{"formula": "reduced-density amorphous InGaZnO4 (ρ = 5.53 g cm⁻³)", "case": "In atom (bonded to 6 O at 2.08 to 2.55 Å), defect-free, quenched sample 8", "xc": "HSE06 on r²SCAN geometries", "remark": "such values missed their lab check, which had only other elements; a learned potential made the glass", "QCC C_Q for In-115 [MHz]": -201}